{"compound": "CdVO₃ (cadmium vanadium oxide)", "space_group": "Pnma", "system": "neutral O vacancy defect (4-fold site), 40-atom cell", "method": "r2SCAN0", "computed widest gap near the Fermi level [eV]": 3.544, "computed gap between filled and empty levels [eV]": 3.544, "net spin moment of the cell [μB]": 8, "largest spin moment on one atom [μB]": 0.819}
{"compound": "Ni2 O7 P1 V1", "space_group": "Cm", "method": "HSE06", "computed widest gap near the Fermi level [eV]": 3.746, "computed gap between filled and empty levels [eV]": 3.746, "largest spin moment on one atom [μB]": 1.762}
{"compound": "HfZr₅NbN₇ (hafnium zirconium niobium nitride)", "space_group": "R3m", "method": "BLYP", "density of states within about 0.4 eV of the Fermi level [states/eV per atom]": 0.348}
{"compound": "NbIr", "space_group": "P4/mmm", "system": "Ga substituting for Nb, 1 in 16", "method": "r2SCAN+rVV10", "density of states within about 0.4 eV of the Fermi level [states/eV per atom]": 0.756}
{"compound": "stannite Cu₂CdSiTe₄", "method": "DD-RSH-CAM", "computed widest gap near the Fermi level [eV]": 1.373, "computed gap between filled and empty levels [eV]": 1.373}
{"compound": "Fe4 Ge1 Si1 Zr1", "space_group": "Cmmm", "method": "LDA", "remark": "doubtful: it includes the strain energy of another functional's geometry", "energy of mixing from ZrFe4Si2 and ZrFe4Ge2 in the P42/mnm structure [meV/atom]": 0.549}
{"compound": "KAlSe₂ (potassium aluminum selenide)", "space_group": "C2/c", "method": "r2SCAN", "volume [Å³/atom]": 30.1}
{"compound": "intermetallic ScHfCu", "space_group": "P4/nmm", "system": "(100)-oriented surface, 6.3 Å film", "method": "PBEsol", "work function [eV]": 3.43}
{"compound": "Rb4PtAsP", "space_group": "C2/m", "method": "WC", "remark": "doubtful: it includes the strain energy of another functional's geometry", "energy of mixing from Rb4PtAs2 and Rb4PtP2 in the R-3m structure [meV/atom]": -1.139}
{"compound": "MgCd₃Hg₂Te₆ (magnesium cadmium mercury telluride)", "space_group": "P1", "system": "Zn substituting for Hg (site 1 of 2), 1 in 4", "method": "MS1", "computed widest gap near the Fermi level [eV]": 0.459, "computed gap between filled and empty levels [eV]": 0.459}
{"compound": "HfRh₆Sb (hafnium rhodium antimonide)", "space_group": "P4/mmm", "system": "Cu substituting for Rh (site 2 of 2), 1 in 24", "method": "SevenNet-l3i5 (machine-learned potential)", "substitution energy [eV]": 0.18}
{"compound": "intermetallic RuIr₃", "space_group": "I4/mmm", "system": "Pd substituting for Ru, 1 in 8", "method": "r2SCAN", "remark": "doubtful", "substitution energy [eV]": 0.54}
{"compound": "Ru3NiAl6", "space_group": "Amm2", "system": "neutral Ru vacancy (next to 9 Al, 1 Ni and 4 Ru), 30-atom cell", "method": "r2SCAN", "density of states within about 0.4 eV of the Fermi level [states/eV per atom]": 0.347}
{"compound": "BaAu₃Si (barium gold silicide)", "space_group": "P4/nmm", "method": "AM05", "density of states within about 0.4 eV of the Fermi level [states/eV per atom]": 0.421}
{"compound": "γ′-tetracobalt nitride", "system": "Si substituting for Co (12-fold site), 1 in 28", "method": "r2SCAN", "lattice constant a [Å]": 3.702, "mean distance from the doped site to its 12 nearest neighbours [Å]": 2.562, "change in volume per atom [%]": -0.210}
{"compound": "ordered Mg₀.₅Zn₀.₅Sc", "space_group": "P4/mmm", "system": "neutral O interstitial, 32-atom cell, from the pure elements", "method": "GAM", "remark": "doubtful: it includes the strain energy of another functional's geometry", "formation energy [eV]": -3.82}
{"compound": "intermetallic La₂CuAl₃", "space_group": "P6₃/mmc", "method": "HSE06", "density of states within about 0.4 eV of the Fermi level [states/eV per atom]": 0.436}
{"compound": "Se1 Te1", "space_group": "P2₁2₁2₁", "system": "(001)-oriented surface, 11.0 Å film", "method": "LDA", "remark": "doubtful", "density of states within about 0.2 eV of the Fermi level [states/eV per atom]": 0.282}
{"compound": "NiAu5", "system": "(100) film, about 13 Å thick ({100} on the underlying tetragonal axes), with Cu for the outermost Au", "method": "HSEsol+SOC", "computed band gap [eV]": 0.00}
{"compound": "Al4 As2 Ga1 Sb3", "space_group": "Cm", "system": "(010)-oriented surface, 8.4 Å film", "method": "r2SCAN+rVV10", "remark": "doubtful: it includes the strain energy of another functional's geometry", "surface energy [J/m2]": 0.78}
{"compound": "intermetallic Zr₂AgZn₆", "space_group": "P6/mmm", "method": "SevenNet-0 (machine-learned potential)", "elastic constant C44 [GPa]": 22.12, "Poisson's ratio (Hill average)": 0.385, "longitudinal speed of sound in a polycrystal [km/s]": 4.035, "transverse speed of sound in a polycrystal [km/s]": 1.743, "elastic Debye temperature [K]": 228.1}
{"compound": "L12 ZrRh₃", "method": "LDA", "density of states within about 0.4 eV of the Fermi level [states/eV per atom]": 0.952}
{"compound": "intermetallic NbMo₂Al₈", "space_group": "C2/m", "method": "PBEsol", "density of states within about 0.4 eV of the Fermi level [states/eV per atom]": 0.386, "shear modulus (Hill average) [GPa]": 96.84, "Young's modulus (Hill average) [GPa]": 237.1, "Poisson's ratio (Hill average)": 0.224, "longitudinal speed of sound in a polycrystal [km/s]": 7.391, "transverse speed of sound in a polycrystal [km/s]": 4.406}
{"compound": "Cs2 S1 Se1 Te1", "space_group": "Cc", "method": "rSCAN", "remark": "doubtful: it includes the strain energy of another functional's geometry", "energy of mixing from Cs2SeS2 and Cs2SeTe2 in the Cmc21 structure [meV/atom]": 20.39}
{"compound": "ordered MoSe₀.₇₅Te₁.₂₅", "space_group": "Cm", "method": "r2SCAN+rVV10", "mean distance from Se to its 3 nearest neighbours [Å]": 2.551}
{"compound": "HfTe4", "space_group": "P4/mcc", "method": "r2SCAN+rVV10", "formation energy [eV/atom]": -0.58}
{"compound": "K2MgH4Cr2O10", "space_group": "P-1", "system": "V substituting for Cr, 1 in 6", "method": "HSE06", "computed widest gap near the Fermi level [eV]": 2.330, "computed gap between filled and empty levels [eV]": 2.139, "net spin moment of the cell [μB]": 1, "largest spin moment on one atom [μB]": 0.719}
{"compound": "CaScCu₂Ge₂ (calcium scandium copper germanide)", "space_group": "P3̄m1", "system": "(112̄0)-oriented surface, 4.2 Å film", "method": "r2SCAN", "work function [eV]": 3.74}
{"compound": "Y₅ScN₆ (yttrium scandium nitride)", "space_group": "C2/m", "method": "PBEsol", "volume [Å³/atom]": 13.8}
{"compound": "Ti₆VMoC₄ (titanium vanadium molybdenum carbide)", "space_group": "R3m", "method": "r2SCAN-L", "density of states within about 0.4 eV of the Fermi level [states/eV per atom]": 0.764}
{"compound": "Ag1 O3 Se1", "system": "neutral Se vacancy defect in a sheet, 20-atom cell, from the pure elements", "method": "MACE-MPA-0 (machine-learned potential)", "formation energy [eV]": 4.49}
{"compound": "As1 La1 Ni1 Rh1 Sn1", "space_group": "P4/nmm", "system": "(101)-oriented surface, 11.9 Å film", "method": "PBEsol", "work function [eV]": 3.31}